Calculated properties

Q: What does ΔSCF with r2SCAN give for the eight-atom substitutional C defect occupying (-1,0), (-1,1), (0,0), (0,1) on the B sublattice and (-1,-1), (-1,0), (0,-1), (0,0) on the N sublattice of hexagonal BN subjected to (+2, +2)% strain?
A: The E_triplet − E_GS is 1.42 eV.